Calculated properties

DFT (r2SCAN) run on (112) cristobalite-like boron phosphate surface, terminated by a half-occupied layer of O, with 2 O and BP beneath, from the bulk band edges finished: electron affinity = 2.25 eV
DFT (r2SCAN) run on (001) Mn3Pr2S12Sb4 surface [P-1], terminated by Sb (out of SbS), with S, S, S, Sb, Pr, S, S, Mn, S, S, Pr, Sb, S, S, S, Mn, SbS and SbS beneath, from the bulk band edges (remark: 4f levels left out) finished: electron affinity = 3.04 eV
hybrid DFT (HSE06) run on BiSiTe3 [P-31m], (0001) surface, ending in 3 Te over Si, from the bulk band edges finished: electron affinity = 4.00 eV
r2SCAN+rVV10 run on RbMgCl3 [P63/mmc], (10-11) surface, ending in Cl (out of RbCl) over Mg, 2 Cl, Mg, RbCl3, Mg, 2 Cl, Mg, RbCl and RbCl3, from the bulk band edges finished: electron affinity = 1.68 eV
DFT (r2SCAN) run on (001) sodium tetrasulfide surface [I-42d], Na-terminated, with 2 S and 2 S beneath, from the bulk band edges finished: electron affinity = 2.29 eV
DFT (r2SCAN) run on (001) beta-indium(III) sulfide surface, terminated by 2 S, with 2 In, 2 S and In beneath, from the bulk band edges finished: electron affinity = 4.92 eV
hybrid DFT (HSE06) run on (010) C6H8MnO4 surface [C2/c], MnH2O2-terminated, with 2 H beneath, from the bulk band edges finished: electron affinity = 1.21 eV
r2SCAN+rVV10 run on (11-20) AlSbTeZn surface [R3m], AlSbTeZn-terminated, with AlSbTeZn beneath, from the bulk band edges finished: electron affinity = 3.52 eV
DFT (r2SCAN) run on (111) cubic holmium(III) oxide surface, terminated by 3 O, with 3 O and 3 O beneath, from the bulk band edges (remark: 4f levels left out) finished: electron affinity = 1.75 eV
DFT (r2SCAN) run on Bi2Ga4O9 [Pbam], (010) surface, ending in Bi (out of BiGa) over 2 O, Ga (out of BiGa), O, O, Ga2O, O, O, BiGa, 2 O, 2 O, BiGa and O, from the bulk band edges finished: electron affinity = 2.82 eV
DFT (r2SCAN) run on (001) B2Ba2CdO6 surface [C2/m], Ba-terminated, with 2 O beneath, from the bulk band edges finished: electron affinity = 0.28 eV
DFT (r2SCAN) run on (201) AgAuO4Sr2 surface [C2/m], O-terminated, with Sr2AgAuO2 beneath, from the bulk band edges finished: electron affinity = 2.64 eV